Crystal & Space group & Method & Remark & Formation energy per atom [eV atom⁻¹] \\
\hline
HfTiZr2S8 & C222 & GGA-PBEsol & doubtful: it includes the strain energy of another functional's geometry & -1.4 \\
Ta2W2CN3 & P3m1 & MACE-MPA-0 (machine-learned potential) & - & -0.5 \\
tetragonal Ti₂NbCN₂ & I4mm & GGA-PBEsol & - & -1.4 \\
CaCd5O6 & P-62m & MACE-MPA-0 (machine-learned potential) & - & -1.5 \\